First-principles data

formula & symmetry & system & theory & remark & lowest phonon resonance frequency (sharp or broad resonance) in the scattering phase shifts [THz] \\
\hline
bixbyite In2O3 & Ia-3 & In-site B, boron shifted to an interstitial-like position next to the vacated C2 indium site, uncharged defect & r2SCAN + T-matrix & not checked against measurements & 2.1 \\
rutile GeO2 & - & O vacancy, defect charge of +2 & HSE06 (partly with r2SCAN force constants) + T-matrix & not checked against measurements; the defect's scattering is probably a little low; a charged defect's resonance can depend on the cell's size; a lower structure may have been missed; this charge state may not be the stable one & 4.2 \\
zinc-blende BP & F-43m & B-site Ru, defect charge of +1 & r2SCAN + T-matrix & not checked against measurements & 4.0 \\
beta-Ga2O3 & - & O-site H, charge state +1, on the threefold O site next to two tetrahedrally coordinated Ga atoms & PBEsol (partly with r2SCAN force constants) + T-matrix & not checked against measurements; the defect's scattering is probably a little low; a charged defect's resonance can depend on the cell's size & 5.2 \\
4H-SiC & - & Mn interstitial, 4H structure, net charge +1 & PBEsol (partly with r2SCAN force constants) + T-matrix & not checked against measurements; the defect's scattering is probably a little low; a charged defect's resonance can depend on the cell's size & 9.3 \\
InP & - & In-site Li, defect charge of -2 & r2SCAN + T-matrix & not checked against measurements; the defect's scattering is probably a little low; a charged defect's resonance can depend on the cell's size; the change in the bonds probably reaches beyond the atoms calculated & 3.0 \\
ZnInGaO4 & R3m & In-site Ge, ordered structure, +1 charge state & PBEsol (partly with r2SCAN force constants) + T-matrix & not checked against measurements; the defect's scattering is probably a little low; a charged defect's resonance can depend on the cell's size; the real, disordered material conducts heat much less well & 2.5 \\
rutile SnO2 & - & O-site F, defect charge of +1 & HSE06 (partly with r2SCAN force constants) + T-matrix & not checked against measurements; the defect's scattering is probably a little low; a charged defect's resonance can depend on the cell's size & 6.7 \\
MgO & - & Mg-site Fe, defect charge +1, spin magnetic moment 5 μB & HSE06 (partly with r2SCAN force constants) + T-matrix & not checked against measurements; the defect's scattering is probably a little low; a charged defect's resonance can depend on the cell's size; leaves out scattering by the defect's spin or reorientation & 6.6 \\
α-Al2O3 & R-3c & Cu interstitial, defect charge of +1 & PBEsol (partly with r2SCAN force constants) + T-matrix & not checked against measurements; the defect's scattering is probably a little low; a charged defect's resonance can depend on the cell's size; rough, as an atom is too loosely held to be harmonic & 0.76 \\
AlN & - & Al-site Au, uncharged, 2 unpaired e⁻ & PBEsol (partly with r2SCAN force constants) + T-matrix & not checked against measurements; leaves out scattering by the defect's spin or reorientation; rough, as its electronic state depends on the k-points; sensitive to a small gap between the defect's levels & 1.4 \\
zinc-blende GeSi & - & Ge-site O, ordered structural model, charge-neutral, oxygen displaced from the lattice site on relaxation, like an interstitial with an adjacent vacancy & r2SCAN + T-matrix & not checked against measurements; the real, disordered material conducts heat much less well & 2.1 \\